Calculated properties

r²SCAN+D3(BJ)-ATM predicts that an ultrathin sheet of monoclinic Ga$_{4}$SeS$_{3}$ [C2/m, No. 12] (1 layer) has a CBM effective mass of 0.24 m₀.
r2SCAN predicts that triclinic In$_{3}$Ga$_{3}$PAs$_{5}$ [P1, No. 1] has a CBM effective mass of 0.04 m₀.
LDA predicts that trigonal PbMn$_{2}$Cl$_{6}$ [P-31m, No. 162] (remark: doubtful) has a CBM effective mass of 1.32 m₀.
mTASK gives an ultrathin sheet of rhombohedral Nb$_{2}$Mo$_{2}$O$_{11}$ [R-3m, No. 166] (1 layer) a CBM effective mass of 0.58 m₀.
PBEsol gives orthorhombic BaPb$_{4}$Te$_{2}$S$_{3}$ [Imm2, No. 44] a CBM effective mass of 0.21 m₀.
HSE06 predicts that monoclinic Li$_{3}$VO$_{4}$ [P2/c, No. 13] has a CBM effective mass of 3.02 m₀.
r²SCAN+D3(BJ) predicts that trigonal AcCuTeO$_{6}$ [P312, No. 149] has a CBM effective mass of 1.51 m₀.
HSE06 predicts that tetragonal Li$_{2}$AgAsSe$_{4}$ [I-42m, No. 121] has a CBM effective mass of 0.48 m₀.